[PBE] 1T-lithium titanium disulfide (P-3m1): DOS near E_F (about ±0.2 eV) = 0.495 states/eV per atom, mean Fermi velocity ⟨v_F⟩ = 3.815 10⁵ m/s
[LDA] NbWO4(100) surface (Cmmm), film 3.5 angstroms in thickness: work function Φ = 6.28 eV
[r²SCAN0] Pb4S2SeTe(11-20) surface (R3m), film 4.4 angstroms in thickness: calculated direct band gap = 2.992 eV
[PBEsol] TiNbAl6 (C2/m), Ge_Al (next to 8 Al, 1 Nb and 3 Ti), on 1 of 18 sublattice sites: substitutional energy = -0.02 eV
[PBEsol] MoReS2Te2 (Imm2), Br_Te (next to 1 Mo and 2 Re), on 1 of 8 sublattice sites: DOS near E_F (about ±0.4 eV) = 0.330 states/eV per atom
[rev-vdW-DF2] ScTaB2 (Pmn21): DOS near E_F (about ±0.2 eV) = 0.509 states/eV per atom
[r²SCAN+rVV10] PtNiGe2(100) surface (Pmn21), film 3.6 angstroms in thickness: work function Φ = 5.11 eV
[MS2] gold(I) bromide (AuBr) (P42/ncm) (remark: doubtful): harmonic average of the effective mass of holes over crystal directions = 0.544 mₑ
[PBE] Pt2Ni2GeSi3 (Pm), neutral Si vacancy (next to 2 Ni, 4 Pt and 2 Si), 32-atom cell, from the pure elements (remark: doubtful: it includes the strain energy of another functional's geometry): formation energy E_f = 1.51 eV
[PBE] HfTaSi2(11-20) surface (R-3m), film 7.3 angstroms in thickness: DOS near E_F (about ±0.2 eV) = 0.526 states/eV per atom
[PBE] D0c Pt3Al(101) surface, film 6.7 angstroms in thickness (remark: doubtful: it includes the strain energy of another functional's geometry): surface energy σ = 1.65 J/m^2
[EAM (force field)] B11 TiAg(110) surface, film 8.1 angstroms in thickness: surface energy σ = 1.18 J/m^2
[PBEsol] MnZnF2Cl2(100) surface (Cmmm), film 6.8 angstroms in thickness: conduction band minimum below the vacuum level = 5.05 eV
[PBE] LiAl3(100) surface (I4/mmm), film 12.1 angstroms in thickness: average nearest-neighbor distance ⟨d_NN⟩ = 2.805 angstrom, z_max − z_min of the slab's atomic positions = 10.73 angstrom, shortest interatomic contact = 2.730 angstrom
[PBEsol] CdZnSSe (Pmc21), neutral S-on-Se antisite, 32-atom cell: average outward breathing displacement of the defect's nearest neighbours = -0.090 angstrom, maximum host-atom displacement = 0.104 angstrom
[PBE] Mo3B2 (P4/mbm): heat of formation = -0.38 eV/atom